crystal & space group & method & remark & energy of mixing from Pd3Cu and Pt3Cu in the Pm-3m structure [meV/atom] \\
\hline
CuPt2Pd & No. 123 & rev-vdW-DF2 & doubtful: it includes the strain energy of another functional's geometry & 2.547 \\